crystal	space group	system	theory	result
orthorhombic cobalt monosilicide (CoSi)	Pnma, orthorhombic	(100) surface, 10.6 Å film	PBEsol+DMFT	largest lasting moment of a d shell in the paramagnet 0.517 μB; largest instantaneous moment of a d shell 1.451 μB; mass enhancement of the quasiparticles 1.850
Zr2Ti3NbN6	P3m1	neutral Nb-on-Ti antisite (site 3 of 3), 48-atom cell	r²SCAN	mean outward shift of the defect site's first shell of neighbours 0.045 Å